Computed values

crystal	space group	theory	theoretical E$_{gap}$ [eV]
GaCsTeSe	#12	r²SCAN+rVV10	2.03
K2PbSnO3	R3m	HSE06 hybrid DFT	2.07
BaPdS2	Cmcm	HSE06 hybrid DFT	1.31
Ba$_{4}$BN$_{3}$H$_{2}$	#166	HSE06 hybrid DFT	2.24